DFT results

| crystal | space group | functional | result |
|---|---|---|---|
| Mg6STe5 | C2/m | DFT-HSE06 | shear modulus (Hill average) 35.33 GPa; Young's modulus (Hill average) 86.94 GPa; Poisson's ratio (Hill average) 0.230; longitudinal speed of sound in a polycrystal 4.681 km/s; transverse speed of sound in a polycrystal 2.771 km/s; elastic Debye temperature 314.5 K |
| ZnCuNiY | R3m | PET-OMat-S (machine-learned potential) | shear modulus (Hill average) 32.23 GPa; Young's modulus (Hill average) 85.25 GPa; elastic constant C11 154.2 GPa; elastic constant C12 74.18 GPa; elastic constant C13 48.63 GPa; elastic constant C33 97.83 GPa |